DFT results

GW (G0W0 from r2SCAN) gives Ca2Ti3O8 (C2/m) a theoretical band gap of 4.89 eV.

HSE06 hybrid DFT predicts that Sr2CmOsO6 (P21/c) has a theoretical band gap of 1.94 eV.

HSE06 hybrid DFT predicts that CsTmMo2O8 (P-3m1) (remark: 4f levels left out) has a theoretical band gap of 5.56 eV.

HSE06 hybrid DFT gives CdGa2I2Br2 (C2/m) a theoretical band gap of 2.55 eV.

HSE06 hybrid DFT gives ZrH2S (R3m) a theoretical band gap of 0.77 eV.

HSE06 hybrid DFT predicts that Ni8IrS8 (Fm-3m) has a theoretical band gap of 0.00 eV.

HSE06 hybrid DFT predicts that NiZr3S6 (R-3) has a theoretical band gap of 0.00 eV.

HSE06 hybrid DFT predicts that rock-salt SnS (Fm-3m) has a theoretical band gap of 0.00 eV. Experiment gives SnS (Pnma) a band gap of 1.08 eV (300 K, optical absorption).